Calculated properties

DFT (r2SCAN) gives monoclinic Al₅N₂PSbAs [Cm] (remark: doubtful: it relaxed to a cell whose proportions differ from the given one's by over 8%) a ΔHf of -0.61 eV atom⁻¹. r2SCAN0 gives trigonal InSCl [P3m1] a calculated lowest direct band-gap energy E_dir of 4.151 eV. SOGGA gives rhombohedral KLu₂FeO₆ [R-3] a total magnetic moment per atom of 0.30 μB/atom. WC predicts that monoclinic NbW₄Mo [C2/m] (ε_[010] = +1.5%, uniaxial) has a density of states N(E) averaged over approximately EF ± 0.2 eV of 0.405 states/eV per atom, a strain energy Es of 3.690 meV/atom and a longitudinal stress in uniaxial tension (+) or compression (−) of 4.916 GPa.